Simulation summary

amorphous InGaZnO4 (cooled at 270 K/ps), O atom (of a hydroxyl; neighbours Ga at 2.00 Å (which has 4 O), Zn at 2.04 Å (4 O), Zn at 2.10 Å (4 O); H at 0.983 Å; 0.98 Å from the defect) at interstitial H (charge +1; as a hydroxyl; nearest metals Ga at 2.4 Å, Zn at 2.4 Å, Zn at 2.6 Å, Zn at 2.9 Å and Zn at 3.2 Å) | HSE06 ΔSCF on r²SCAN geometries (remark: a learned potential made the glass; without the cell's charged background, about 0.2 eV higher per unit of positive charge) | ΔBE(O 1s) relative to the O mean in the defect-free film: 2.03 eV